Calculations on Pb2AlTaO6 (Fm-3m) with MACE-MPA-0 (machine-learned potential) yield a bulk modulus B0 of 166 GPa.

Calculations on MgCdZnS3 (P3m1) with DFT (PBE) yield a bulk modulus B0 of 58 GPa.

With SevenNet-0 (machine-learned potential), we obtain for Mn6AlGaC2 (P4/mmm) a bulk modulus B0 of 147 GPa.

With revPBE, we obtain for WReO6 (P4/mmm) a bulk modulus B0 of 239 GPa.

Calculations on Mg7Mn (Fm-3m) (lattice parameters set to Mg7Ti values) with MACE-MPA-0 (machine-learned potential) yield a bulk modulus B0 of 39 GPa.

Calculations on Ta3Mo2CrN6 (C2/m) with PET-OMat-S (machine-learned potential) yield a bulk modulus B0 of 324 GPa.

With MACE-MPA-0 (machine-learned potential), we obtain for cadmium chloride (CdCl2) (I-42d) (remark: doubtful: it relaxed to a cell whose proportions differ from the given one's by over 8%) a bulk modulus B0 of 5 GPa.

With PET-MAD-S 1.6 (machine-learned potential), we obtain for CsI (P63/mmc) (at 1 GPa) a bulk modulus B0 of 13 GPa. Experiment gives CsI (Pm-3m) at ambient pressure a bulk modulus of 12.6 GPa.

Calculations on AuCu3-type LaBi3 with MACE-MPA-0 (machine-learned potential) yield a bulk modulus B0 of 53 GPa.

With PET-OMat-S (machine-learned potential), we obtain for ordered CrSe0.5Te0.5 (P-3m1) a bulk modulus B0 of 58 GPa.

Calculations on Y2CoZn4Pb4 (Pmm2) with PET-OMat-S (machine-learned potential) yield a bulk modulus B0 of 58 GPa.

With r2SCAN meta-GGA, we obtain for Ag2AlGaSe4 (I-4) a bulk modulus B0 of 58 GPa.

With SevenNet-l3i5+D3(BJ) (machine-learned potential), we obtain for ordered Hf0.5Ti0.5Cl4 (P2) a bulk modulus B0 of 14 GPa.

With PET-MAD-S 1.6 (machine-learned potential), we obtain for LaPt2GeSi (Pmm2) a bulk modulus B0 of 121 GPa.

With MACE-MPA-0+D3(BJ) (machine-learned potential), we obtain for Ga3Al2PAs4 (R3m) a bulk modulus B0 of 83 GPa.

With PET-OMat-S (machine-learned potential), we obtain for SnZnTe2 (R-3m) a bulk modulus B0 of 44 GPa.